formula & symmetry & case & functional & remark & result \\
\hline
yttrium ad-atom on a free-standing single sheet of hexagonal BN & - & - & rev-vdW-DF2 & a further charge may be stable & most stable charge with Fermi level in mid gap 0.00 e \\
heavily doped Ge (Fd-3m) with Sb substituting for 1.56% of the host atoms (6.8×10²⁰ cm⁻³) & - & neutral dopants in a periodic supercell, undoped r2SCAN lattice parameters, without SOC, CBM taken at L & TASK on r²SCAN geometries & the same calculation in HSE06 missed its lab check; the band edge that is followed isn't the host's outermost in this method & computed change in the band gap on doping (between the host-like band edges) -0.008 eV \\
Ca + W system (two neutral atoms in free space) & - & lowest electronic state found, head-on collision, vs. center-of-mass energy & scalar-relativistic MP2 & not checked against measurements & distance of closest approach (at 300 eV) 0.840 Å; distance of closest approach (at 1000 eV) 0.611 Å \\
hydroxylated α-cristobalite SiO$_{2}$(101) (single silanols, 4.9 OH/nm²) & - & band of the O-C stretch of CH3 bonded to O (mixed with the Hf-O stretch of O bonded to C and Hf; the highest in wavenumber of 3 such; one mode per cell) at the reacting site after the step O-H* + Hf(OMe)4 → O-Hf(OMe)3* + MeOH, slab model with a cell area of 1.6 nm² & GGA-PBEsol & the product may have lower forms & mean length of the stretching bonds 1.394 Å \\
gas-phase dissociative ionization e⁻ + GaBr3(thf) → GaBr3 + THF⁺ + 2 e⁻ & - & thf: tetrahydrofuran & PBE0-D3(BJ)//ωB97X-D3(BJ) & not checked against measurements & thermochemical threshold energy at 0 K 10.14 eV \\
gaseous ReF & - & - & PBE0-D3(BJ) & a ground state's spin is unsure & Re-F distance (centre to ligand) 1.828 Å; intrinsic atomic orbital charge on the central Re 0.47 e; Bader charge on the central Re 0.62 e \\
β-ZrF4(100) & - & ligand transfer F* + HI → I* + HF, which hands I to a top Zr atom (originally bonded to 6 F), 1.54 nm² cell & RPBE//r²SCAN+rVV10 & r2SCAN+rVV10 missed its lab check on barriers; a lower path may exist & activation barrier (from the adsorbed state) 0.43 eV; transition-state energy (relative to the separated reactants) 0.72 eV; reverse barrier (from the adsorbed products) 0.11 eV; overall barrier (largest rise from any state to a later one, desorption included) 0.72 eV \\
the aqueous equilibrium [SnF(H2O)3]⁺ + F⁻ ⇌ [SnF2(H2O)] + 2 H2O & - & - & r²SCAN-D4/SMD//B3LYP-D4 with no outer waters & the same calculation in ωB97M-V/SMD missed its lab check; the method's mean absolute error on like measurements is 8.8 log units & log10 of the binding constant at 25 °C 20.5 \\
aqueous conversion of [Sb(H3SiO4)(OH)2(H2O)] (seesaw, singlet, ligand bound by 1 O, protonated at O ×3) to [Sb(H3SiO4)(OH)2] (trigonal pyramidal, singlet, ligand bound by 1 O, protonated at O ×3) & - & balanced by liquid water; ligand, in any protonation state: silicate & ωB97M-V/SMD//B3LYP-D4 with no outer waters & not checked against measurements & standard Gibbs energy change at 25 °C -9.9 kJ/mol \\
amorphous In-Ga-Zn oxide (In:Ga:Zn = 1:3:2) & - & Ga atom (bonded to 4 O; 3.60 Å from the defect) at an O vacancy holding two H (charge 0; as two H on metals; the missing O was bonded to 2 In and 1 Ga; nearest metals In at 1.8 Å, Ga at 1.8 Å, In at 2.3 Å, Ga at 3.1 Å and Ga at 3.2 Å) & LAK on r²SCAN geometries & such values missed their lab check; a learned potential made the glass & quadrupole coupling C_Q of ⁷¹Ga -15.7 MHz \\
Cu$_{2}$O(100) with bridging OH at an areal density of 5.6/nm², standing in for copper's native oxide & - & reaction butanal → C4H7O* + H* (as an enolate), 1.43 nm² periodic slab model & HSE06-D3(BJ)//r²SCAN+rVV10 & r2SCAN+rVV10 missed its lab check on barriers; a lower path may exist & activation barrier (from the adsorbed state) 1.70 eV; transition-state energy (relative to the separated reactants) 0.95 eV \\
gas-phase oxidative addition Pt(acac)2 + H2O → PtH(acac)2(OH) & - & acac: acetylacetonate & ωB97X-D3(BJ) & - & activation entropy at 298 K and 1 bar (from separated reactants, singlet path) -132.4 J/(mol K); zero-point contribution to the activation enthalpy (from separated reactants, singlet path) -3.2 kJ/mol \\
magnesium- and zirconium-codoped wurtzite AlN, with 16.7% and 16.7% of cation sites occupied, respectively & - & (0001) film, +1% biaxial strain, one Al$_{32}$Mg$_{8}$Zr$_{8}$N$_{48}$ SQS, single-domain & r²SCAN+rVV10 & this method missed its lab check & piezoelectric constant d33,f of a clamped film (along its normal) 12.94 pm/V \\
initially unpassivated AlN(10$\bar{1}$0) with hydrogen adsorbed to an areal density of 13.0 atoms/nm² & - & reaction 1/2 H2(g) → H(surface), in-plane supercell area: 0.93 nm2 & rev-vdW-DF2//r²SCAN+rVV10 & not checked against measurements & mean reaction energy (from zero up to this coverage) -0.78 eV; mean reaction energy (from 8.6 per nm² up to this coverage) -0.69 eV \\
(111) surface of iridium with 25% of its fcc hollows occupied by oxygen in a 2×2 superstructure & - & surface Ir atom (bonded to H and 9 Ir; 1.2 Å below the adsorbate-free surface's top heavy atom) beside intact adsorbed SiMe3(NMe2), θ = 0.98 nm⁻² & r²SCAN on r²SCAN+rVV10 geometries & at best metastable, as a reacted form is lower & Bader charge of Ir (ground state) -0.04 e; Bader charge of Ir (with the core hole, counting its charge) -0.20 e \\
C adatom layer on the (211) face of rhodium & - & periodic surface cell of 1.07 square nanometres & RPBE//rev-vdW-DF2 & the surface itself rearranges; at best metastable in rev-vdW-DF2 & mean formation energy per adsorbate (15.9 per nm², against CH4(g) and H2(g)) 2.36 eV \\
corundum (aluminium oxide) & - & Al vacancy, net charge -1, spin quantum number 1, approx. C1 local symmetry & PBEsol on HSE06 geometries & - & net spin on all the Al atoms -0.01 electrons; net spin on all the O atoms 2.01 electrons \\
amorphous mixed oxide of indium, gallium and zinc in the atomic proportions 3:1:2 & - & O atom (bonded to 4 In at 2.07 to 2.42 Å), pristine structure from quench run 4 & LAK on r²SCAN geometries & such values missed their lab check; a learned potential made the glass & quadrupole coupling C_Q of ¹⁷O -3.00 MHz \\
a-TiO$_{2}$ with an OH site density of 4.1 sites/nm² & - & reaction MoCl5 → MoCl4* + Cl* at a full inhibitor layer of aniline (bound by aniline + OH* → C6H6N* + H2O; 2.7 per nm²), 1.46 nm² surface unit cell, gas-phase pressure of 10 Pa & transition-state theory on rev-vdW-DF2//r²SCAN+rVV10 & not checked against measurements; its electronic state is in doubt; one patch of a glass that a learned potential made; with estimated vibrations & log10 of the rate constant of the reaction from the adsorbed state in s⁻¹ (400 °C) 9.9 \\
La,Y-codoped polar orthorhombic (Pca2_1) Hf$_{0.5}$Zr$_{0.5}$O$_{2}$ with La on 3.12% and Y on 3.12% of the cation sites and compensating vacancies on 1.56% of the O sites & - & zero stress, one Hf$_{15}$Zr$_{15}$LaYO$_{63}$ special quasirandom structure (SQS) & LDA & not checked against measurements & computed band gap (counting any defect levels) 3.39 eV \\
TiRe & Pm-3m & - & GGA-PBEsol & not checked against measurements & electron-phonon coupling constant λ 0.303; transport electron-phonon coupling constant λ_tr 0.298; logarithmic average phonon energy ω_log 20.0 meV \\
gas-phase reaction Al(NEt2)3 → AlH(NEt2)2 + EtN=CHMe & - & - & CCSD(T)//PBE0-D3(BJ) & not checked against measurements & activation enthalpy at 298 K (one step) 158.5 kJ/mol \\
bare amorphous InGaZnO4 & - & C atom (in a molecule with no bond to the surface; bonded to H and 3 F) of intact adsorbed CHF3, coverage 0.86 per nm² & PBEsol ΔSCF on r²SCAN+rVV10 geometries & its lab check passed, but had no case like this; one small patch, and a learned potential made the glass; less sure, as electrons probably drifted into a level that the hole pulls down & core-level C 1s binding energy (from the vacuum level of the adsorbate-free surface, calibrated to one measured line) 297.96 eV \\
Ru(0001) with 1.0 Cl per nm² on its terrace & - & etch step *Ru + *Cl → RuCl(g) (the Ru is an adatom, and takes Cl from the terrace), 1.01 nm² cell & RPBE//r²SCAN+rVV10 & not checked against measurements; the open-shell product is less sure & reaction energy (to the separated products) 4.42 eV; desorption energy of the gaseous product (from its lowest adsorbed form found) 4.76 eV \\